the aqueous conversion of [TiCl3(OH)2(H2O)]²⁻ (distorted octahedral, doublet) to [TiCl3(OH)2]²⁻ (trigonal bipyramidal, doublet), balanced by liquid water
functional: PBE0-D3(BJ)/SMD//B3LYP-D4 with no outer waters
remark: not checked against measurements
ΔG⦵ at 25 °C: -14.4 kJ/mol